Simulation summary

DFT-PBEsol run on Pb3Hf2O7 (space group I4/mmm), on the lattice of Ba3Hf2O7 finished: lowest q = 0 optical phonon frequency ν_opt (minus sign if imaginary) = -109.3 1/cm
SevenNet-l3i5 (machine-learned potential) run on K2RbErI6 (space group R3) finished: lowest q = 0 optical phonon frequency ν_opt (minus sign if imaginary) = 21.74 1/cm